First-principles data

Crystal & Symmetry & System & Theory & Surface energy [J/m2] \\
\hline
L21 Co2MnAl & - & (100) facet & DFT (r2SCAN) & 2.27 \\
MgBeSi2P4 & No. 82 & (110) facet & DFT (r2SCAN) & 0.96 \\
Sr6Ga2O8(NH2)F & C2 & (011) surface & DFT (r2SCAN) & 0.83 \\
Ti4C3Sb2 & P-3m1 & (0001) surface & DFT (r2SCAN) & 0.05 \\